| Compound | Space group | Theory | Result |
|---|---|---|---|
| iron tin sulfide Fe3Sn2S2 | R-3m, rhombohedral | r²SCAN | field gradient Vzz (Fe) 6.03 ×10²¹ V/m²; field gradient's asymmetry (Fe) 0.45; field gradient Vzz (S) 0.34 ×10²¹ V/m²; field gradient's asymmetry (S) 0.00; quadrupole coupling size (S) 0.568 MHz; highest NQR line (S) 0.284 MHz |
| Ag3GaAl | Cmcm | r²SCAN | field gradient Vzz (Ga) -5.17 ×10²¹ V/m²; field gradient's asymmetry (Ga) 0.56; quadrupole coupling size (Ga) 21.4 MHz; highest NQR line (Ga) 11.2 MHz; field gradient Vzz (Al) -1.81 ×10²¹ V/m²; field gradient's asymmetry (Al) 0.59 |
| NiO3Si | C2/c, monoclinic | r2SCAN+U | field gradient Vzz (Si) -3.28 ×10²¹ V/m²; field gradient's asymmetry (Si) 0.39 |
| yttrium chromium aluminum germanide Y3CrAl3Ge2 | P-62m, hexagonal | r²SCAN | field gradient Vzz (Al) -2.63 ×10²¹ V/m²; field gradient's asymmetry (Al) 0.41; quadrupole coupling size (Al) 9.31 MHz; highest NQR line (Al) 2.71 MHz; field gradient Vzz (Ge) -8.03 ×10²¹ V/m²; field gradient's asymmetry (Ge) 0.00 |
| intermetallic Ni2Rh | Immm, orthorhombic | r²SCAN | field gradient Vzz (Ni) -1.26 ×10²¹ V/m²; field gradient's asymmetry (Ni) 0.13; quadrupole coupling size (Ni) 4.92 MHz; highest NQR line (Ni) 2.47 MHz; field gradient Vzz (Rh) -1.87 ×10²¹ V/m²; field gradient's asymmetry (Rh) 0.16 |
| scandium iron germanide ScFe2Ge2 | Pbcm, orthorhombic | r²SCAN | field gradient Vzz (Sc) 1.56 ×10²¹ V/m²; field gradient's asymmetry (Sc) 0.06; quadrupole coupling size (Sc) 8.31 MHz; highest NQR line (Sc) 1.78 MHz |
| edenharterite (As3PbS6Tl) | - | r²SCAN | field gradient Vzz (Tl) -6.38 ×10²¹ V/m²; field gradient's asymmetry (Tl) 0.82; field gradient Vzz (Pb) -7.77 ×10²¹ V/m²; field gradient's asymmetry (Pb) 0.53 |
| F6Hg3O2Si | P-3m1, trigonal | r2SCAN+rVV10 | field gradient Vzz (F) 12.4 ×10²¹ V/m²; field gradient's asymmetry (F) 0.23 |
| intermetallic MgPdGa4 | Cmcm, orthorhombic | r²SCAN | field gradient Vzz (Mg) 1.96 ×10²¹ V/m²; field gradient's asymmetry (Mg) 0.45; quadrupole coupling size (Mg) 9.43 MHz; highest NQR line (Mg) 2.73 MHz; field gradient Vzz (Pd) -0.57 ×10²¹ V/m²; field gradient's asymmetry (Pd) 0.50 |
| La2IrZn3Ge4 | P-4m2 | r²SCAN | field gradient Vzz (La) -1.46 ×10²¹ V/m²; field gradient's asymmetry (La) 0.91; quadrupole coupling size (La) 7.27 MHz; highest NQR line (La) 1.42 MHz |
| intermetallic Sc2Ni2Pd | P4/mbm, tetragonal | r²SCAN | field gradient Vzz (Sc) 2.04 ×10²¹ V/m²; field gradient's asymmetry (Sc) 0.72; quadrupole coupling size (Sc) 10.8 MHz; highest NQR line (Sc) 2.19 MHz; field gradient Vzz (Ni) 5.90 ×10²¹ V/m²; field gradient's asymmetry (Ni) 0.26 |
| Cu2GeInTe4 | I-42m, tetragonal | r2SCAN+rVV10 | field gradient Vzz (Cu) -0.49 ×10²¹ V/m²; field gradient's asymmetry (Cu) 0.00; quadrupole coupling size (Cu) 2.60 MHz; highest NQR line (Cu) 1.30 MHz; field gradient Vzz (In) -1.90 ×10²¹ V/m²; field gradient's asymmetry (In) 0.00 |
| Sr2Ca2Mg | I4/mmm | r²SCAN | field gradient Vzz (Sr) -0.47 ×10²¹ V/m²; field gradient's asymmetry (Sr) 0.00; quadrupole coupling size (Sr) 3.43 MHz; highest NQR line (Sr) 0.572 MHz; field gradient Vzz (Ca) 0.05 ×10²¹ V/m²; field gradient's asymmetry (Ca) 0.00 |
| CsKNbS2Se | P-1, triclinic | r2SCAN+rVV10 | field gradient Vzz (Cs) 2.92 ×10²¹ V/m²; field gradient's asymmetry (Cs) 0.19; quadrupole coupling size (Cs) 0.242 MHz; highest NQR line (Cs) 0.052 MHz; field gradient Vzz (K) -0.89 ×10²¹ V/m²; field gradient's asymmetry (K) 0.56 |
| NbO12P2SSc | Cc, monoclinic | r²SCAN | field gradient Vzz (Sc) 4.35 ×10²¹ V/m²; field gradient's asymmetry (Sc) 0.19; quadrupole coupling size (Sc) 23.1 MHz; highest NQR line (Sc) 4.94 MHz; field gradient Vzz (Nb) -8.07 ×10²¹ V/m²; field gradient's asymmetry (Nb) 0.50 |
| intermetallic Cu2Zn | I41/amd, tetragonal | r²SCAN | field gradient Vzz (Zn) -0.89 ×10²¹ V/m²; field gradient's asymmetry (Zn) 0.12; quadrupole coupling size (Zn) 2.62 MHz; highest NQR line (Zn) 0.785 MHz |
| potassium lead neptunium chloride KPbNpCl6 | P-31c, trigonal | r2SCAN+U | field gradient Vzz (Cl) -4.61 ×10²¹ V/m²; field gradient's asymmetry (Cl) 0.63; quadrupole coupling size (Cl) 9.12 MHz; highest NQR line (Cl) 4.85 MHz |
| SmNi2As2 | I4/mmm | r²SCAN | field gradient Vzz (Ni) 1.44 ×10²¹ V/m²; field gradient's asymmetry (Ni) 0.00; quadrupole coupling size (Ni) 5.65 MHz; highest NQR line (Ni) 2.83 MHz; field gradient Vzz (As) 15.4 ×10²¹ V/m²; field gradient's asymmetry (As) 0.00 |
| niobium iron boride NbFe2B | Cmcm, orthorhombic | r²SCAN | field gradient Vzz (Nb) 3.98 ×10²¹ V/m²; field gradient's asymmetry (Nb) 0.55; quadrupole coupling size (Nb) 30.8 MHz; highest NQR line (Nb) 5.00 MHz; field gradient Vzz (Fe) 1.80 ×10²¹ V/m²; field gradient's asymmetry (Fe) 0.88 |
| zinc beryllium fluoride ZnBe2F6 | C2/c, monoclinic | r²SCAN | field gradient Vzz (Zn) -1.81 ×10²¹ V/m²; field gradient's asymmetry (Zn) 0.58; quadrupole coupling size (Zn) 5.35 MHz; highest NQR line (Zn) 1.52 MHz; field gradient Vzz (Be) 0.181 ×10²¹ V/m²; field gradient's asymmetry (Be) 0.74 |
| intermetallic LaTaIr2Al | I-4m2, tetragonal | r²SCAN | field gradient Vzz (La) 9.97 ×10²¹ V/m²; field gradient's asymmetry (La) 0.00; quadrupole coupling size (La) 49.6 MHz; highest NQR line (La) 10.6 MHz; field gradient Vzz (Ta) 10.3 ×10²¹ V/m²; field gradient's asymmetry (Ta) 0.00 |
| intermetallic Y3Pd2 | R-3, rhombohedral | r²SCAN | field gradient Vzz (Pd) -8.97 ×10²¹ V/m²; field gradient's asymmetry (Pd) 0.57; quadrupole coupling size (Pd) 143 MHz; highest NQR line (Pd) 40.6 MHz |
| intermetallic SrRh | Cmcm, orthorhombic | r²SCAN | field gradient Vzz (Sr) 2.91 ×10²¹ V/m²; field gradient's asymmetry (Sr) 0.32; quadrupole coupling size (Sr) 21.5 MHz; highest NQR line (Sr) 3.55 MHz; field gradient Vzz (Rh) 7.72 ×10²¹ V/m²; field gradient's asymmetry (Rh) 0.35 |
| NiSiTe | Pca21, orthorhombic | r²SCAN | field gradient Vzz (Te) -3.07 ×10²¹ V/m²; field gradient's asymmetry (Te) 0.73 |